Computed values

We ran r²SCAN+rVV10 on UO2(H2AsO4)2·H2O (C2/c) and found that its spacing of the two lowest CBs is 0.00 eV, its m_h is 7.7 m_0, its DOS effective mass m*_DOS (holes) is 7.8 m_0, its N_v at 300 K is 5.5e+20 cm⁻³ and its ΔE(VB1–VB2) is 0.05 eV.
We ran DFT (r2SCAN) on Ba2LaF7 (Cm) and found that its spacing of the two lowest CBs is 0.00 eV, its m_h is 6.7 m_0, its DOS effective mass m*_DOS (holes) is 19 m_0, its N_v at 300 K is 2.1e+21 cm⁻³ and its ΔE(VB1–VB2) is 0.22 eV.
When CeHfGe2O8 (I-4m2) is calculated with DFT (r2SCAN), the spacing of the two lowest CBs is 0.00 eV, the m_h is 1.7 m_0, the DOS effective mass m*_DOS (holes) is 9.6 m_0, the N_v at 300 K is 7.5e+20 cm⁻³ and the ΔE(VB1–VB2) is 0.00 eV.
We ran DFT (r2SCAN) on NpTaO6 (C2/m) and found that its spacing of the two lowest CBs is 0.35 eV, its m_h is 2.8 m_0, its DOS effective mass m*_DOS (holes) is 5.9 m_0, its N_v at 300 K is 3.6e+20 cm⁻³ and its ΔE(VB1–VB2) is 0.11 eV.